First-principles data

hexagonal In2Mg3Pt3 (space group P63/mcm, hexagonal), neutral Ne_i center, 32-atom cell, from the pure elements
functional: LAK
remark: doubtful: it includes the strain energy of another functional's geometry
defect formation enthalpy ΔH_f: 1.37 eV

orthorhombic Co6Fe5Si (space group Immm, orthorhombic), neutral v_Co center (14-fold site), 24-atom cell
functional: DFT (r2SCAN)
mean radial displacement of the defect's first coordination shell (positive outward): -0.029 Å
displacement d_max of the most displaced host atom: 0.110 Å

orthorhombic RhTi2 (space group Cmcm, orthorhombic), (001) slab, 4.3 Å film
functional: DFT (r2SCAN)
mean nearest-neighbor separation: 2.512 Å
film thickness (nucleus to nucleus): 2.263 Å
shortest interatomic distance d_min: 2.489 Å

Sc2InN3 (space group Cmcm), (001) surface, 6.8 Å film
functional: DFT (LDA)
ionization potential (IP): 4.54 eV

orthorhombic InMgNi (space group Pnma, orthorhombic)
functional: SevenNet-l3i5 (machine-learned potential)
remark: without LO-TO splitting
highest Γ-point phonon frequency: 261 cm-1

trigonal F6Mn2Sr (space group P-31m, trigonal), (10-11) slab, 14.0 Å film
functional: DFT (r2SCAN)
magnetic moment per atom: 1.11 Bohr magnetons per atom

calcium peroxide (CaO2), (001)-oriented film, about 14 Å thick, with Sr for the outermost Ca
functional: HISS
computed minimum vertical band gap: 4.245 eV

monoclinic Al3Ga4N8Sc (space group Cm, monoclinic), neutral Ga_Al center (site 2 of 3), 32-atom cell, from the pure elements
functional: SCAN+rVV10
remark: doubtful: it includes the strain energy of another functional's geometry
defect formation enthalpy ΔH_f: 2.10 eV

tetragonal GeIn2Te (space group I-42d, tetragonal), (110) slab, 9.0 Å film
functional: r2SCAN+D3(BJ)-ATM+SOC
ionization potential (IP): 4.78 eV

Ti2RhN (space group R-3m), (11-20) surface, 5.8 Å film
functional: DFT (r2SCAN)
surface energy σ: 2.36 J/m2

Ti2RuNi2Al5 (space group P4/mmm), (101) surface, 5.7 Å film
functional: DFT (PBEsol)
computed E_gap: 0.00 eV

orthorhombic Cd2MgO4Sn (space group Amm2, orthorhombic), neutral Mg_i center, 32-atom cell, from the pure elements
functional: HSE06+D3(BJ)
remark: doubtful: it includes the strain energy of another functional's geometry
defect formation enthalpy ΔH_f: -0.44 eV

Li3ScB2O6 (space group P2_1/c), substitutional Zn on the B site, substitution level 1/8
functional: DD-RSH-CAM
computed energy gap between occupied and unoccupied states: 4.532 eV
cell spin magnetic moment: 1 Bohr magnetons
largest local magnetic moment (spin contribution): 0.698 Bohr magnetons

orthorhombic La2Ru5Si4 (space group Fmmm, orthorhombic), Au_Ru center (site 2 of 3), 20% Au
functional: OFR2
DOS near E_F (about ±0.4 eV): 0.494 states/eV per atom

In3Te4 (space group R-3m), Zr substituting for In (site 2 of 2), 1 in 12
functional: BEEF-vdW
DOS near E_F (about ±0.4 eV): 0.317 states/eV per atom

MgSn2 (space group R32), Mn substituting for Mg, 1 in 8
functional: hybrid DFT (HSE06)
remark: doubtful
DOS near E_F (about ±0.4 eV): 0.382 states/eV per atom

monoclinic Bi2Sc3Se (space group C2/m, monoclinic), neutral v_Bi center (site 3 of 3), 36-atom cell
functional: DFT (PBEsol)
DOS near E_F (about ±0.4 eV): 0.525 states/eV per atom

monoclinic Mn2O3Ra (space group C2/m, monoclinic)
functional: hybrid DFT (HSE06)
computed widest band gap in the vicinity of the Fermi level: 2.547 eV
computed energy gap between occupied and unoccupied states: 2.547 eV
largest local magnetic moment (spin contribution): 4.245 Bohr magnetons

orthorhombic SiTi3 (space group Cmcm, orthorhombic), Ge_Si center, 1 in 8
functional: hybrid DFT (HSE06)
remark: doubtful: the cells may differ in a second way, such as a distortion that only some of them made, so their differences needn't come from the stated change
DOS near E_F (about ±0.4 eV): 0.533 states/eV per atom

monoclinic CdCuGaS3 (space group Cm, monoclinic), (010) slab, 7.7 Å film
functional: PET-OMat-S (machine-learned potential)
surface energy σ: 0.33 J/m2

rhombohedral C2O6RbTl (space group R-3, rhombohedral), neutral Tl_i center, 30-atom cell
functional: DFT (r2SCAN)
cell spin magnetic moment: 1 Bohr magnetons
largest local magnetic moment (spin contribution): 0.233 Bohr magnetons

cubic Cu2InMg (space group Fm-3m, cubic), (110) slab, 4.4 Å film
functional: hybrid DFT (HSE06)
computed E_gap: 0.00 eV

ThCuPO (space group P4/nmm)
functional: HSEsol
computed E_gap: 0.00 eV

trigonal GaInSSe (space group P3m1, trigonal), ultrathin sheet, 4 layers
functional: r2SCAN+D3(BJ)-ATM
remark: doubtful
E_vac − E_CBM: 4.50 eV

V2WB6 (space group P6/mmm)
functional: DFT (LDA)
remark: doubtful: it includes the strain energy of another functional's geometry
formation energy: -0.62 eV/atom

monoclinic cobalt(III) chloride (CoCl3) (space group C2/m, monoclinic)
functional: DFT (LDA)
effective mass of electrons: 1.85 m_e

Cs2SiH6 (space group P-3m1), neutral Si vacancy, 54-atom cell, from the pure elements
functional: DFT (r2SCAN)
defect formation enthalpy ΔH_f: 2.20 eV

tetragonal K2Se4TlV (space group I-42m, tetragonal), (001) slab, 15.3 Å film
functional: hybrid DFT (HSE06)
E_vac − E_CBM: 3.97 eV

tetragonal Ir2TaTi (space group P4/mmm, tetragonal), Nb_Ta center, 1 in 8
functional: DFT (PBEsol)
substitution energy E_sub: 0.04 eV

hexagonal Rh3Sn2Y (space group P6mm, hexagonal)
functional: DFT (LDA)
DOS near E_F (about ±0.4 eV): 0.346 states/eV per atom

tetragonal ClCuIO2Sr2 (space group I4mm, tetragonal), (100) slab, 9.9 Å film
functional: SevenNet-l3i5 (machine-learned potential)
surface energy σ: 0.64 J/m2

tetragonal CoGeIrTi (space group I-4m2, tetragonal), (100) slab, 9.6 Å film
functional: mBEEF
remark: doubtful: it includes the strain energy of another functional's geometry
surface energy σ: 2.42 J/m2